Crystal, Method, Nearest-neighbour Hf_ads–Si_surf distance [Å], Shortest bond from adsorbate Hf to surface Hf [Å], Nearest-neighbour C_ads–Hf_surf distance [Å], Nearest-neighbour H_ads–Hf_surf distance [Å], Nearest-neighbour N_ads–Hf_surf distance [Å], r(C–H) within the adsorbate [Å]
Hf(CH3NCH2)(N(CH3)2)3 adsorbed on Si-terminated HfSi(210) (axes b < c < a), rev-vdW-DF2, 2.82, 3.39, 2.35, 2.21, 2.29, 1.15